DFT results

crystal, space group, system, functional, remark, result
cubic Co1 Si1, P213, "brittle cleavage parallel to the (110) crystallographic plane, B20 prototype, cleavage between layers separated by 0.39 Å, symmetric Si termination", DFT (r2SCAN), -, broken-bond density 81.1 per nm²; longitudinal modulus along the plane normal 426 GPa
orthorhombic Ge2 Ti1, Fddd, "brittle cleavage parallel to the (001) crystallographic plane, C54 crystal, b axis shortest and c longest, split between planes spaced 2.19 Å, leaving titanium and germanium outermost on each half", DFT (r2SCAN), -, broken-bond density 27.6 per nm²
cubic Ir3 Ta1, Pm-3m, "brittle cleavage parallel to the (100) crystallographic plane, L12, cleavage-plane spacing 1.95 Å, Ir+Ta-terminated on one side and Ir-terminated on the other", DFT (r2SCAN), -, broken-bond density 52.7 per nm²; longitudinal modulus along the plane normal 585 GPa
hexagonal Cd, P63/mmc, "brittle cleavage parallel to the (0001) crystallographic plane, split where the atomic layer spacing is 2.90 Å", DFT (r2SCAN), -, broken-bond density 39.5 per nm²; longitudinal modulus along the plane normal 41 GPa
trigonal Al3 Pd2, P-3m1, "brittle cleavage parallel to the (01-12) crystallographic plane, Strukturbericht D5_13, fracture plane between atomic layers 1.93 Å apart, Pd+Al outermost on each half", DFT (r2SCAN), "the indices depend on the axes' setting, which may be turned 180° about c from the usual one", broken-bond density 42.5 per nm²; longitudinal modulus along the plane normal 260 GPa
cubic O1 Sr1, Fm-3m, "brittle cleavage parallel to the (211) crystallographic plane, both surfaces Sr–O terminated, initial interplanar distance 1.05 Å at the cleavage plane", DFT (r2SCAN), -, broken-bond density 24.5 per nm²; longitudinal modulus along the plane normal 172 GPa